When vacancy-mediated Sc diffusion in N3 Nb4 [#139] (replacing niobium, with a niobium-site vacancy as its partner) is calculated with PBEsol on r2SCAN geometries (remark: not checked against measurements), the solute-vacancy binding energy (positive if they attract) is 0.06 eV.

When vacancy-mediated La diffusion in Al1 Os1 [#221] (La substituting for Os together with an Os vacancy as the initial state, whose lowest-energy solute-vacancy complex places La on an Al site) is calculated with r²SCAN (remark: not checked against measurements; the host rearranges differently round the pair and the lone vacancy), the solute-vacancy binding energy (positive if they attract) is 0.57 eV.

When vacancy-mediated Bi diffusion in Ni3 Si1 [#221] (Bi substituting for Ni together with an Ni vacancy as the initial state, whose lowest-energy solute-vacancy complex places Bi on an Si site) is calculated with r²SCAN (remark: not checked against measurements; the host rearranges differently round the pair and the lone vacancy), the solute-vacancy binding energy (positive if they attract) is 1.90 eV.

When K migration by the vacancy mechanism in CoSi2 [Fm-3m] (on Si's site, paired with a vacancy of Si) is calculated with PBEsol on r2SCAN geometries (remark: not checked against measurements; the host rearranges differently round the pair and the lone vacancy), the solute-vacancy binding energy (positive if they attract) is 3.85 eV.